formula; symmetry; system; functional; remark; result
H at the Σ11(113)[1-10] STGB in bcc Mo; -; interstitial solute, N/A = 1.01 nm⁻²; PBEsol + Landauer transport; "the same calculation in r2SCAN missed its lab check on pure metals' clean boundaries; may not be converged"; "specific resistance added to the clean boundary's -0.011 fΩ m²; specific resistance 0.805 fΩ m²; mean electron reflection probability 50.4 %; Landauer conductance per area 0.6254 ×10¹⁵ S/m²"
a-InGaZnO4 (cooling rate 3 K/ps); -; O atom (bonded to 1 In and 2 Ga at 1.83 to 2.16 Å) (the lower in coupling of 2 such), melt-quench model no. 1, without defects; DFT (r2SCAN); "such values missed their lab check; a learned potential made the glass"; "quadrupole coupling C_Q of ¹⁷O 4.13 MHz; field-gradient asymmetry η 0.81"
the reaction TiCpCl2* → TiCl2* + (Cp)* on Al-terminated γ-TiAl(110); -; -; RPBE//rev-vdW-DF2; "this method puts whole depositions too far uphill; may include the slab's own magnetism"; reaction energy (each species adsorbed separately) 0.69 eV
hydrogenated amorphous silicon carbonitride (SiCN:H) with 39% H (modelled as Si36N22C28H54); -; reaction Si-C + HF → Si-F + H-C of one molecule with one Si-C bond, at one 1.92 Å bond picked for a low transition state, with the attacked Si bonded to 2 N and 2 C, and the leaving C to 1 H and 3 Si at angles of 93°, 102° and 146° to the bond; r2SCAN on r2SCAN+rVV10 geometries; "the same calculation in r2SCAN+rVV10 missed its lab check on reaction energies; the glass is a bond-switching model"; reaction energy (from the free gas and the empty glass, negative if favourable) -1.66 eV
bixbyite In2O3; Ia-3; interstitial As; DD-RSH-CAM + a hydrogenic model with r2SCAN's band mass; "a lower state may be missing; the host's gap may be too wide; this method missed its lab check"; "transition level above valence band (+3/+2) 3.45 eV; transition level below conduction band (+3/+2) 0.23 eV; transition level above valence band (+2/+1) 3.58 eV; transition level below conduction band (+2/+1) 0.10 eV; transition level above valence band (+1/0) 3.65 eV; transition level below conduction band (+1/0) 0.03 eV"
reaction NiCp(NO)(g) + 3 H2(g) → Ni(s) + CpH(g) + NH3(g) + H2O(g); -; -; r2SCAN+rVV10//rev-vdW-DF2; this method missed its lab check, putting depositions too far uphill; "electronic reaction energy -3.63 eV; reaction free energy with each gas at 1 bar (200 °C) -2.75 eV; reaction free energy with each gas at 1 bar (300 °C) -2.67 eV; reaction free energy with each gas at 1 bar (400 °C) -2.59 eV"
methylated amorphous SiO2 (a model of SiOCH), with 2.8 Si-CH3 and 1.4 OH per nm², carrying the product of O-H* + RuCp2 → O-Ru(C5H5)* + CpH; -; reaction Ru(C5H5)* + H2 → RuH(C5H5)* + H* (with that H on an atom that held the fragment), surface cell area 1.45 nm², p = 10 Pa; transition-state theory on rev-vdW-DF2//r2SCAN+rVV10; "not checked against measurements; one patch of a glass that a learned potential made; the product can fall back, so it assumes a further step that takes 1 s; the slab may have a lower form"; "log10 of the net rate per site in s⁻¹, ignoring competing reactions (150 °C) -17.4; log10 of the net rate per site in s⁻¹, ignoring competing reactions (250 °C) -16.0; log10 of the net rate per site in s⁻¹, ignoring competing reactions (350 °C) -15.1; log10 of the net rate per site in s⁻¹, ignoring competing reactions (450 °C) -14.4"
reaction step Ta(NH3)Cl5(ad) → Ta(HCl)(NH2)Cl4(ad) over ε-TaN(10-11) with nitrogen termination; -; -; optB88-vdW//rev-vdW-DF2; this method puts whole depositions too far uphill; reaction energy (each species adsorbed separately) 2.99 eV
Pb2ZrTiO6; R3m; interstitial Cu; DD-RSH-CAM; "a lower state may be missing; less sure for a partly filled d or f shell; this method missed its lab check"; "transition level above valence band (+2/+1) 2.97 eV; transition level below conduction band (+2/+1) 1.42 eV"
Cu_6 cluster on NH2/H-terminated Si(100)-(2×1) (one NH2 and one H per dimer, all NH2 on the same side of the dimer row); -; without surface reaction; r2SCAN+rVV10; "this method missed its lab check; an atom lies within the surface; a larger cell may hold a lower, longer shape; rests on an intact structure that is metastable against reacting with the surface; the flat form isn't level"; energy of the heaped or upright form less the flat-lying form -0.45 eV
cubic CSi; F-43m; coherent (111) twin boundary, rotational twin, p-type, carrier concentration 2×10^20 cm^-3; DFT (r2SCAN); not checked against measurements; fault energy -3.1 mJ/m²
the gas-phase dissociative ionization e⁻ + CoOBr2 → CoBr2 + O⁺ + 2 e⁻; -; -; B2GP-PLYP-D3(BJ)//ωB97X-D3(BJ); not checked against measurements; thermochemical threshold energy at 0 K 14.79 eV